Computed values

Compound & Symmetry & Method & Effective electron mass at 5° to the [1−1−1] direction [mₑ] & Effective electron mass at 20° to the [110] direction [mₑ] & Effective electron mass at 15° to the [101] direction [mₑ] \\
\hline
FeHg2RbF8 & P-1 & r2SCAN+U & 0.57 & 0.85 & 0.87 \\